fragmentation of adsorbed HCN into adsorbed CH and one nitrogen adatom on the Si-terminated (112) face of tetragonal WSi2 with silicon predeposited at an areal density of 14.5 atoms/nm², surface cell area 1.24 nm²; r2SCAN+rVV10//rev-vdW-DF2 (remark: the same calculation in rev-vdW-DF2 missed its lab check on clean surfaces' barriers; the surface itself rearranges; the search may have missed a lower arrangement of the layer); reverse activation barrier from the separately adsorbed products 2.40 eV; energy of the transition state relative to the gas-phase reactant -1.78 eV; energy of the transition state less that on the clean surface, both relative to the gas -0.99 eV